GaIn₂N₃ [P3̄m1], +3% biaxial strain in the (0001) plane, other dimensions held / GGA-PBEsol / average in-plane stress (tensile positive) 12.18 GPa
GaBNAs [P-6m2], -0.5% biaxial strain in the (0001) plane / PBE+D3(BJ) (remark: doubtful) / average in-plane stress (tensile positive) -2.806 GPa